Calculated properties

At the r²SCAN ΔSCF on HSE06 geometries level, an O atom (bonded to 3 Al at 1.79 to 1.96 Å; 4.8 Å from the defect's centre; 4.0 Å into the amorphous Al2O3 from the interface at the C face (000-1) of 4H-SiC) at an O vacancy (charge -2; 1.8 Å into the amorphous Al2O3 from the interface at the C face (000-1) of 4H-SiC) in a stack of Al2O3 on (0001) 4H-SiC (remark: atoms' shifts narrowly missed their lab check; one small model of the interface) shows an O 1s CLS vs. the same atom with the defect absent of -0.53 eV. According to r²SCAN on HSE06 geometries, a complex of a La substitutional on Zr and a Ta substitutional on Zr in monoclinic O2Zr (charge -1, spin 1/2, about C1 symmetry, nucleus: O with 1 Ta at 2.04 Å and 2 Zr at 2.10 to 2.15 Å, 2.04 Å from the atom with the most spin) has a ¹⁷O CQ of -1.60 MHz and a net unpaired spin inside the atomic Voronoi polyhedron of 0.029 electrons. At the GGA-PBEsol level, the band of the Si-O stretch of OH bonded to Si (mixed with the motion of the slab's own bonds; 3 modes per cell) at the reacting site after the step O-H* + HfI4 → O-HfI3* + HI on α-cristobalite SiO2(101) surface with 4.9 single silanol groups per nm² (1.6 nm² cell) (remark: not checked against measurements; the product may have lower forms; rough, from few k-points) shows an in-plane infrared intensity Ix + Iy per cell of 220 km/mol. According to GGA-PBEsol, diffusion of the interstitial C along the Σ3 (112)[1-10] symmetric tilt grain boundary in L12 Al3Sc (remark: not checked against measurements) has a diffusion barrier along [1-10] of 1.39 eV, a diffusion barrier along [11-1] of 1.91 eV, a minimum migration barrier over directions, relative to the bulk value of -0.51 eV and a migration barrier in the easiest direction minus the bulk's, plus the segregation energy of -1.23 eV. At the HSE06 at r²SCAN's lattice level, a complex of a B substitutional on Ga and a Be interstitial defect in hexagonal GaN (charge +2, Cs symmetry, local vibrational mode: the 3rd highest of 13) shows a harmonic frequency of 860 1/cm. According to HSE, an interface-adjacent O interstitial in the HfO2/GaN(0001) heterostructure (3.3 Å into the GaN from interface 1, the Ga face, (0001), of GaN against HfO2, bonded to 4 Ga at charge +2, bonded to 2 Ga + 1 N at charge 0, Fermi level at the VBM of GaN, against O2 molecules) (remark: one site in one model; not checked against measurements) has a formation energy of the defect with charge q = 0 of 1.76 eV. According to HSE06-D3(BJ)//r²SCAN+rVV10, the etch step H(g) → H (on the site's neighbour Si), with none of the surface's bonds parted (the first reaction of H• near the Ge-Si back bond of (*Ge)(*Si)GeH2; once the site has reacted with 1 H2) on H/Si0.5Ge0.5(100)-(2×1) at a coverage of one H on each dimer atom (near the site: one Si that starts bonded to Si at 2.35, Si at 2.37, Si at 2.38 and Ge at 2.39 Å, 1.22 nm² cell) (remark: its k-points omit Γ, so the gap may be too wide; one random arrangement of the alloy) has a computed pre-reaction bandgap of the thin slab with surface states of 2.15 eV, a highest occupied orbital energy of the initial slab on the absolute vacuum scale of -5.28 eV, a LUMO level of the slab before the etch step (E_vac = 0) of -3.13 eV and a computed band gap of the thin slab with adsorbed products, including surface states of 0.83 eV. At the PBEsol ΔSCF on r²SCAN+rVV10 geometries level, a Mg atom (bonded to 5 C, and to 2 Ni and Si of the surface) of adsorbed MgCp2 (with a ligand detached from its metal) on pristine (010) facet of Pnma NiSi (smallest lattice constant b) (coverage 0.89 per nm²) (remark: not checked against measurements; the thin slab distorts; the surface is metastable, as it has a lower form; partly dissociated, with a bond stretched by over 18%; at best metastable, as a reacted form is lower) shows a core-level Mg 2p3/2 binding-energy shift (relative to Mg bonded to 10 C in gaseous MgCp2, after adding the adsorbate-free surface's work function) of -1.46 eV. According to r²SCAN+rVV10, regular silicon-silicon bond near the interface of Si4O5N2 on Si(001) (1.0 Å into the Si from interface 1, total charge 0, reaction: Si-Si + H2S → Si-SH + H-Si) (remark: one path at one site in one model; not checked against measurements) has a relative energy of the initial state (zero: separated neutral site and H2S gas molecule) of -0.38 eV, a saddle-point energy relative to the neutral site and H2S at infinite separation of 1.22 eV and a final-state energy relative to the isolated neutral site and gas-phase H2S of 0.26 eV. At the RPBE on r²SCAN geometries level, the Al knock-on in cubic AlAs (F-43m) (bonded to 4 As, 144-atom cell at 0 K, kicked along [-1 -0.72 0.65], 11° from pointing at a bonded neighbour, on a line that passes 0.5 Å from the As atom 2.4 Å ahead, one trajectory after a recoil of 22.6 eV) (remark: not checked against measurements) shows an excess potential energy ΔE_pot over the pristine lattice at the trajectory's highest-energy snapshot of 16.72 eV. At the rev-vdW-DF2 level, the elementary step CH3NH2* + * → CH2NH2* + H* on Ni2Al3(10-11) with Al termination shows a TS C···H distance (bond cleavage) of 1.50 Å, a magnitude of the imaginary vibrational wavenumber at the saddle point, slab kept rigid of 1349 1/cm, a net charge on the adsorbate at the saddle point (Bader partitioning) of -0.88 e and a ZPVE correction to the forward barrier height of -0.20 eV. At the CCSD(T)//ωB97X-D3(BJ) level, the vapor-phase conversion of ZrH2Cl2 and AlH3 into ZrH3Cl and AlH2Cl by exchange of ligands (remark: not checked against measurements) shows a ΔrH(298 K) of 59.7 kJ/mol. According to HSE06//r²SCAN+rVV10, the reaction H(surface) + 1/2 Br2(g) → Br(surface) + 1/2 H2(g) on Br-substituted H/4H-SiC(0001) (one H atop each outermost Si, 9.2 H per nm² replaced) (0.98 nm² cell) (remark: r2SCAN+rVV10 missed its lab check on metals; a rebuilt layer, which a real surface needn't reach; on the hexagonally stacked one of this polytype's two terraces) has an average reaction energy from zero to this coverage of -0.58 eV. At the GGA-PBEsol level, the polar Pca2₁ phase of Hf0.5Zr0.5O2 with 6.25 cat.% La and 6.25 cat.% Ta ((001) film at +2% biaxial strain, one quasi-random Hf14Zr14La2Ta2O64 cell, single domain, axis 1 the long one and 3 along the polarization as counted from fluorite) (remark: not checked against measurements) shows an out-of-plane d33,f of a substrate-clamped film of -7.45 pm/V. At the HISS level, a vacancy of Zn in zinc-blende ZnS (F-43m) (net spin 0 μB at charge 0 and 1 μB at charge -1) (remark: one charge is never the lowest (negative U); one vibration describes it poorly; such values missed their lab check) shows an energy of the effective phonon mode at charge 0, 1D configuration coordinate for the 0/-1 transition of 49 meV, a Huang–Rhys factor S for relaxation in charge state -1 from the geometry of charge state 0 of 87 and an energy of the effective phonon mode at charge -1, 1D configuration coordinate for the 0/-1 transition of 30 meV. According to rev-vdW-DF2, the splitting of surface-bound AlF3 into adsorbed AlF2 and one fluorine adatom on the aluminum-terminated (110) face of Al3Ta precovered with 8.6 carbon atoms per square nanometer (1.4 nm² cell) (remark: this method missed its lab check on clean surfaces' barriers; the surface itself rearranges; the layer rearranges into a lower form than its reference; the layer has a lower arrangement that the search missed; counts from the reactant's rearranged layer; the top may be too high, as its layer is in a higher form than the reactant's; may include a further rebuilding of the surface) has a forward barrier Ea,fwd, referenced to the adsorbed reactant of 0.52 eV. According to HSE06 ΔSCF on r²SCAN+rVV10 geometries, an N atom (in C8H24N4Ta; bonded to 2 C and Ta, and to Hf of the surface) of the adsorbed product of the step O-H* + Ta(NMe2)5 → O-Ta(NMe2)4* + HNMe2 on hydroxylated (-111) face of monoclinic-phase HfO2 bearing 2.3 terminal and 2.3 bridging OH groups per square nanometer (coverage 0.76 per nm²) (remark: its lab check passed, but had no case like this; the product may have lower forms) has a binding energy Eb of the nitrogen 1s level with respect to the vacuum level of the surface without adsorbates (calibrated to one measured line) of 402.90 eV. At the r²SCAN+rVV10 level, an O atom (in C5H14NOSn; bonded to H and Sn; donating an H bond to O) of the adsorbed product of the step O-Sn(iPr)(NMe2)2* + H2O → O-Sn(iPr)(NMe2)(OH)* + HNMe2 (earlier: Sn(iPr)(NMe2)3 binds at O-H and loses NMe2 as HNMe2) on am-InGaZnO4 with a surface OH concentration of 6.9 per nm² (coverage 0.86 per nm²) (remark: one small patch, and a learned potential made the glass; the surface is metastable, as it has a lower form; the product may have lower forms) shows an oxygen–hydrogen bond length of 0.97 Å, an oxygen–tin bond length of 2.02 Å, a H-bond distance between its own H and the accepting O atom of 2.17 Å and a Δz above the uppermost heavy atom of the adsorbate-free surface of 0.5 Å. According to ωB97M-V/C-PCM//B3LYP-D4, aqueous-phase rupture of the Si–N linkage in Si(CH3)3-NHSiH3, a cluster mimicking SiCN, by HF2⁻ in the presence of NH4⁺ (3 further explicit waters, etchant at 1 mol/L, its parts already together, direct path with no adduct) (remark: this method missed its lab check; the change with temperature is unreliable; ωB97M-V's Si-N barriers are far below those from measured etch rates) has a base-10 logarithm of the per-bond Eyring rate in s⁻¹ at 80 °C and a pre-associated etchant concentration of 1 mol L⁻¹ of -0.8. At the r²SCAN+rVV10 level, La-substituted ZnO in the rocksalt structure (cation-site occupancy: 12.5% La, 6.25% compensating vacancies) (stress-free, one quasi-random Zn39La6O48 cell) shows a mean Bader net atomic charge on zinc of 1.31 e, a mean Bader net atomic charge on lanthanum of 2.08 e and a mean Bader net atomic charge on oxygen of -1.32 e. According to TASK on r²SCAN geometries, lead-doped 4H-SiC (P6_3mc) with [Pb_Si] = 7.6×10²⁰ cm⁻³ (1.56% of that sublattice) (periodic array of neutral dopants, site beside 4 C (hexagonal), at the undoped r2SCAN lattice, site symmetry 3m, no spin-orbit coupling) (remark: not checked against measurements; another form is close in energy, and other methods may prefer it) has a cell volume times rms matrix element of the dopant potential between conduction states separated by 1.18 Å⁻¹ and lying 0.00 eV from the band edge of 19 eV Å³. According to optB88-vdW//rev-vdW-DF2, the reaction Si2H6* → 2 SiH3* on Si-terminated IrSi(011) (axes b < a < c) precovered with 2.5 CH2CHCH2 per nm² (1.57 nm² cell) (remark: the same calculation in rev-vdW-DF2 missed its lab check on clean surfaces' barriers; the path may rise further; only an estimate, as no saddle converged) has a reverse activation barrier from the separately adsorbed products of 3.02 eV. According to rev-vdW-DF2, NH2 on the clean W-terminated WC(0001) surface (coverage 1.14 per nm², intact) (remark: at best metastable, as a reacted form is lower in r2SCAN+rVV10) has a d_min(N_ads-W_surf) of 2.14 Å. At the GGA-PBEsol level, Hf0.5Zr0.5O2:Al,Cl (antipolar Pbca, Al = 6.25% of cations, Cl = 3.12% of anions) (stress-free, one quasi-random Hf15Zr15Al2O62Cl2 cell) (remark: not checked against measurements) shows an E − E_Pca2_1 of 7.6 meV per formula unit. According to PBEsol ΔSCF on HSE06 geometries, a Zn atom (bonded to 3 O at 1.85 to 1.99 Å; 3.9 Å from the defect's centre; 0.4 Å into the amorphous InGaZnO4 from the interface) at N on O's site with added H (charge +6; 3.7 Å into the amorphous InGaZnO4 from the interface) in a stack of amorphous Al2O3 on amorphous InGaZnO4 (remark: atoms' shifts narrowly missed their lab check; one small model of the interface; includes a wider rearrangement of the stack; an unsure alignment; atoms move off their sites) has a Zn 2p CLS vs. the same atom with the defect absent of 2.09 eV, a Zn 2p core-level shift in the initial-state approximation, with respect to the same atom in the absence of the defect of 2.20 eV and a final-state component of the Zn 2p CLS vs. the same atom in the defect-free cell of -0.11 eV. According to r²SCAN, an O atom (bonded to 3 In and 1 Zn; 3.57 Å from the defect) at an O vacancy (charge +2; the missing O was bonded to 4 In; nearest metals In at 2.3 Å, In at 2.4 Å, In at 2.5 Å, In at 2.6 Å and Ga at 3.5 Å) in amorphous In-Ga-Zn oxide (In:Ga:Zn = 3:1:2) (remark: such values missed their lab check; a learned potential made the glass) has a C_Q(¹⁷O) of -1.78 MHz and an asymmetry parameter η of the electric field gradient tensor of 0.69. According to RPBE on r²SCAN+rVV10 geometries, t-PbZr0.5Ti0.5O3(001) (space group P4mm) between TiC(001) electrodes in short circuit (16 cation planes thick, ending in (Zr,Ti)O2 below and PbO above, ordered alloy, rock-salt TiC strained to fit the film, abrupt single-domain model, polarized away from the top interface) (remark: not checked against measurements; the electrode is strained by up to 7.7%; carriers spilled into the film in r2SCAN+rVV10, so barriers and fields reflect a pinned band edge, not the interface) has an out-of-plane electric field Ez inside the film (negative if antiparallel to P) of -4.7 MV/cm. According to PBEsol ΔSCF on r²SCAN+rVV10 geometries, a C atom (bonded to 3 H and N; C-N 1.44 Å; one of 2 alike) of intact adsorbed Hf(NMe2)4 on (111) facet of MgO, hydroxylated to 13.1 bridging OH per nm² (coverage 1.09 per nm²) (remark: not checked against measurements) has a core-level C 1s binding-energy shift relative to C bonded to 3 H and N in gaseous Hf(NMe2)4, a mean over 8 such atoms of -2.37 eV. At the optB88-vdW//rev-vdW-DF2 level, the splitting of SiH3CH3* into CH3* and SiH3* on the silicon-terminated (111) face of CoSi2 already carrying 9.9 adsorbed chlorine atoms per square nanometer (1.12 nm² cell) (remark: the same calculation in rev-vdW-DF2 missed its lab check on clean surfaces' barriers; the layer has a lower arrangement that the search missed; the surface itself rearranges; may include a further rebuilding of the surface; no saddle, and the path may rise further) shows a maximum energy along the proposed reaction path, relative to the gas-phase reactant of 3.14 eV. At the r²SCAN+rVV10 level, the reaction SiCl4(g) + H* → SiCl3* + HCl(g) (exchange with a surface group; the two bonds swap partners) at a surface Si atom on H-covered Si(001)-2×1 (2.36 nm² cell) shows a zero-point correction to Ea from the adsorbed state of -0.07 eV, a ZPE contribution to the saddle-point energy relative to the separated reactants of -0.06 eV, a ΔE_ZPE of adsorption, prior to reaction of 0.01 eV and a ΔE_ZPE of the overall reaction, from separated reactants to separated products of -0.05 eV. According to HISS, a Rh substitutional on In in cubic InP (F-43m) (net spin 2 μB at charge 0 and 3 μB at charge -1) (remark: the spin is unsure) has a mass-weighted lattice relaxation ΔQ between the 0 and -1 charge states of 2.49 amu^½ Å and a largest shift in atomic position between the relaxed 0 and -1 charge states of 0.14 Å. According to r²SCAN ΔSCF on r²SCAN+rVV10 geometries, a surface Ti atom (bonded to 5 O, and to F of the adsorbate; 0.4 Å below the adsorbate-free surface's top heavy atom; one of 2 alike) beside reacted XeF2 (split into Xe (with no bond to the surface) and 2 × F (on Ti)) on bare (101) surface of anatase TiO2 (coverage 0.86 per nm²) (remark: its lab check passed, but had no case like this; other products may be lower; less sure, as electrons probably drifted into a level that the hole pulls down; less sure for a transition metal in a compound) has a Ti 2p3/2 core-level shift with respect to the substrate line of 0.11 eV and a ΔBE_final(Ti 2p3/2) vs. substrate peak of 0.41 eV.